Simulation summary

| Compound | Symmetry | Case | Method | Remark | Result |
|---|---|---|---|---|---|
| the reaction CHC* → CH* + C* on Ru/Si-terminated CsCl-type RuSi(110) precovered with 14.4 Si per nm² | - | 0.97 nm² cell | harmonic transition-state theory on optB88-vdW//rev-vdW-DF2 | the same calculation in rev-vdW-DF2 missed its lab check on clean surfaces' barriers; the surface itself rearranges; an adsorbed state may be short-lived | log10(k_rev/s⁻¹) at 300 °C, per site at unit coverages -13.4 |
| α-cristobalite SiO₂(101) surface with 4.9 single silanol groups per nm² | - | O atom (in C4H12NO3Si; bonded to O and C) of the adsorbed product of the step O-SiMe2(NMe2)* + O3 → O-SiMe(NMe2)(OOOMe)* (earlier: SiMe2(NMe2)2 binds at O-H and loses NMe2 as HNMe2), adsorbed at an areal density of 0.61/nm² | r²SCAN ΔSCF on r²SCAN+rVV10 geometries | not checked against measurements; the product may have lower forms | initial-state component of the O 1s binding-energy shift with respect to O bonded to one other O in the free O₃ molecule -0.89 eV |
| reaction Al(CH3CH(CH2)CH3)(dmap)* → Al(CH3CH(CH2)CH3)* + dmap* on Al-terminated Ni2Al3(10-11) | - | dmap: 1-dimethylamino-2-propoxide | harmonic transition-state theory on RPBE//rev-vdW-DF2 | DFT didn't follow the whole path | log10 of the forward rate constant in s⁻¹ at 200 °C 4.5; log10 of the forward rate constant in s⁻¹ at 300 °C 5.9; log10 of the forward rate constant in s⁻¹ at 400 °C 6.9; log10(k_rev/s⁻¹) at 300 °C, per site at unit coverages 3.5 |
| NiSi | Pnma | La migration by the vacancy mechanism, on Si's site, paired with a vacancy of Si, axes b < a < c, rich limits set by the pure elements or spontaneous vacancies, ignoring other compounds | PBEsol on r²SCAN geometries | the same calculation in r2SCAN missed its lab check; may not be converged with the cell's size; an upper bound; diffusion in real samples may be far faster | activation energy for diffusion including vacancy formation in the nickel-rich limit 0.48 eV; activation energy for diffusion including vacancy formation in the silicon-rich limit 1.66 eV |
| bismuth adatom on tantalum (100) | - | - | transition-state theory on RPBE with r²SCAN+rVV10's prefactor | the same calculation in r2SCAN+rVV10 missed its lab check on barriers | single-path hopping rate in the most favorable direction at 25 °C 2.8e-13 s⁻¹; single-path hopping rate in the most favorable direction at 100 °C 3.1e-08 s⁻¹; single-path hopping rate in the most favorable direction at 250 °C 0.017 s⁻¹; single-path hopping rate in the most favorable direction at 400 °C 26 s⁻¹ |
| hydrogen-terminated silicon (100)-(2×1) with one hydrogen atom at each end of every dimer | - | loss peak (mostly the Si-H stretch of SiH bonded to three Si) in the infrared difference spectrum (after less before, reacting groups only, field normal to the surface, 20 cm-1 line width) of the step Si-H* + Hf(NEt2)4 → Si-Hf(NEt2)3* + HNEt2, cell area 1.2 nm² | r²SCAN+rVV10 | the product may have lower forms | wave number (harmonic) 2160 1/cm |
| cubic rhodium (Rh) | #225 | Re randomly substituted for Rh, 2.9 defects per 100 lattice sites, static lattice, directionally averaged | r²SCAN + Kubo-Greenwood on PBEsol geometries | - | electrical resistivity in the T → 0 limit 5.3 μΩ-cm; concentration-normalised residual resistivity of the defects 1.8 μΩ cm per % of sites |
| Zn2SnO4 | P4122 | Ni on Sn's site | DD-RSH-CAM | this method missed its lab check on levels | emission FWHM at 300 K for hole capture in charge state -2 0.65 eV |
| rock-salt magnesium oxide | - | Fe replacing Mg, q = +1, S = 5/2, near-Oh symmetry | HSE06 | - | integrated spin density summed over all Fe sites 4.27 electrons; integrated spin density summed over all Mg sites 0.02 electrons; integrated spin density summed over all O sites 0.71 electrons |
| 4H-silicon carbide | #186 | Be-F pair (Be_{Si}–F_{C}), minimum-energy configuration at every charge state | DD-r²SCAN | not checked against measurements | lowest principal elastic dipole moment at charge +1 and E_F = E_v (positive sign: defect expands the lattice) 0.3 eV; elastic dipole P_mid (intermediate eigenvalue, positive for outward expansion of the crystal), charge +1, E_F = VBM 0.6 eV; P_max(q = +1, E_F = E_VBM), largest eigenvalue of the elastic dipole tensor (positive = expansion) 5.5 eV |
| amorphous multicomponent oxide with In, Ga and Zn cations in a mole ratio of 2:1:3 | - | H atom (of a hydroxyl; nearest O at 0.986 and 1.79 Å; its O has Ga at 1.94 Å (which has 4 O), Zn at 2.03 Å (4 O), Zn at 2.28 Å (5 O)) at interstitial H (charge -1; as a hydroxyl; nearest metals Zn at 2.4 Å, Ga at 2.4 Å, Zn at 2.4 Å, Zn at 2.7 Å and Ga at 3.1 Å) | HSE06 on r²SCAN geometries | such values missed their lab check, which had only other elements; a learned potential made the glass; it may ionize in a larger cell; metals trap two of the electrons, and in HSE06 such forms are almost never as stable as charge +1 | ²H QCC (C_Q) 0.228 MHz; asymmetry parameter η of the electric field gradient tensor 0.04 |
| Zn at the (213̄1) twin GB in Ru (hcp) | - | substitutional at Ru site, 1.07 solute atoms/nm² | r2SCAN | - | minimum Zn–Ru separation 2.60 Å; Bader partial charge on the Zn solute 0.30 e; solute-induced expansion normal to the boundary (relative to the clean boundary) 0.01 Å |
| Ni3Si | Pm-3m | Mg on Si's site, rich limits set by the pure elements or spontaneous vacancies, ignoring other compounds | PBEsol on r²SCAN geometries | not checked against measurements | Mg impurity formation energy in the Ni-rich limit, referenced to bulk Mg -0.19 eV; Mg impurity formation energy in the Si-rich limit, referenced to bulk Mg 1.93 eV |
| O vacancy near the interface of Al₂O₃ on cation-terminated In₀.₅Ga₀.₅As(001) | - | 2.0 Å into the amorphous Al2O3 from interface 1, the upper cation-terminated (001) face of In0.5Ga0.5As against Al2O3, total charge 0, reaction: the O vacancy + H2 → 2 H on its cations | HISS | one path at one site in one model; not checked against measurements | IS energy referenced to the separated reactants, neutral site and gas-phase H₂ 0.05 eV; transition-state energy, E_TS, with the bare neutral site and H₂ in the gas phase as the energy zero 0.75 eV; formation energy of the final state from the neutral site and gas-phase H₂ -1.33 eV |
| tetragonal perovskite barium titanate | - | Pd replacing Ti | DD-RSH-CAM | the perfect host is probably unstable at 0 K; less sure for a partly filled d or f shell | (2-/0) charge transition level above the VBM 1.74 eV; (2-/0) charge transition level below the CBM 2.58 eV |
| amorphous In-Ga-Zn oxide (In:Ga:Zn = 1:1:2) | - | O atom (bonded to 2 In, 1 Ga and 2 Zn; 3.29 Å from the defect) at an O vacancy with one H 3.1 Å away (charge -1; as H on metal; the missing O was bonded to 2 Ga and 1 Zn; the metals nearest to the vacant site are In at 1.8 Å, Zn at 2.1 Å, Ga at 2.7 Å, In at 3.0 Å and Ga at 3.1 Å) | r2SCAN | such values missed their lab check; a learned potential made the glass; it may ionize in a larger cell; metals trap two of the electrons, and in HSE06 such forms are almost never as stable as charge +1 | ¹⁷O C_Q -1.42 MHz; asymmetry parameter η of the electric field gradient tensor 0.88 |